Computed values

Compound; Case; Functional; Remark; Log10 of the equilibrium fractional coverage by the intact molecule, ignoring reactions (250 °C)
TiN(111), with a full layer of O in the places of the next N, and H on one O in three; (1-ethyl-1,4-cyclohexadiene)(ethylbenzene)ruthenium adsorbed, 0.93 nm² cell, gas at 10 Pa; transition-state theory on rev-vdW-DF2//r2SCAN+rVV10; "not checked against measurements; crowded by its periodic images"; -3.8
a-HfO₂ with a surface OH coverage of 6.7 per nm²; "diethylzinc adsorbed on a full inhibitor layer of butanethiol (bound by BuSH + OH* → C4H9S* + H2O; 3.3 per nm²), less one molecule per cell,, in-plane cell area 1.19 nm², pressure of the gas 10 Pa"; transition-state theory on optB88-vdW//r2SCAN+rVV10; "not checked against measurements; one patch of a glass that a learned potential made; with estimated vibrations"; -6.2
bare Cu(111); "bis(cyclopentadienyl)dimethylhafnium adsorbed on a full inhibitor layer of pyridine (bound by pyridine → C5H4N* + ½ H2; 4.7 per nm²), 1.48 nm² cell, gas at 10 Pa"; transition-state theory on optB88-vdW//r2SCAN+rVV10; "not checked against measurements; with estimated vibrations"; -7.4